Relaxed structures from a DFT study of a free-standing 0.57 nm diameter [110] nanowire of OsAl (Pm-3m); 8 atoms per repeat

They can include metastable forms, forms that only their symmetry keeps from distorting, and reference structures, such as a clean host or a free molecule. Many lattices were held, and may come from another functional.

A wire (4 Al and 4 Os atoms), relaxed in PBEsol:
8
Lattice="4.2392 0 0 0 16 0 0 -8 13.8564" pbc="T F F"
Os 2.12 3.417 5.153
Os 0 4.583 5.153
Al 0 2.268 6.223
Al 2.12 5.732 6.223
Os 2.12 3.102 7.556
Os 0 4.898 7.556
Al 0 2.588 8.78
Al 2.12 5.412 8.78

A wire (4 Al and 4 Os atoms), relaxed in r2SCAN:
8
Lattice="4.2392 0 0 0 16 0 0 -8 13.8564" pbc="T F F"
Os 2.12 3.419 5.151
Os 0 4.581 5.151
Al 0 2.275 6.234
Al 2.12 5.725 6.234
Os 2.12 3.075 7.552
Os 0 4.925 7.552
Al 0 2.586 8.776
Al 2.12 5.414 8.776
